Calculated properties

crystal, symmetry, system, theory, remark, effective mass of electrons [m₀]
tetragonal Sr3ZrTi2O9, "P4/mmm, no. 123", (110)-plane biaxial strain: +1%, GGA-PBEsol, -, 0.62
orthorhombic CsCNS, "Pnma, no. 62", applied [010]–[001] shear of +3.6%, r2SCAN+rVV10, -, 0.86
rhombohedral InBN2, "R3m, no. 160", 10 GPa, r2SCAN meta-GGA, -, 0.22
ε-Ag2V4O11, -, "+3% strain along the [001] axis, no transverse cell relaxation", GGA-PBE, doubtful, 1.51